Simulation summary

Zr2Si3Ge(100) surface in C2, thickness t = 4.5 Å by DFT (PBE) → average nearest-neighbor distance 2.537 angstrom, distance between the top and bottom atomic planes of the slab 2.582 angstrom, minimum interatomic distance 2.396 angstrom
barium platinum antimonide (BaPtSb) in P-6m2 by DFT (PBEsol) (remark: doubtful) → DOS near E_F (about ±0.4 eV) 0.555 states/eV per atom
scandium aluminum oxide (ScAlO3) in C2/m, (001) slab, thickness t = 19.2 Å by DFT (PBE) → γ_surf 0.9 J m⁻²
rutile GeO2 in P4_2/mnm, N at the O position, substituted fraction x = 1/16 by DFT (PBEsol) → M_tot per cell 0.999 μ_B, largest single-site spin moment (m_max) 0.563 μ_B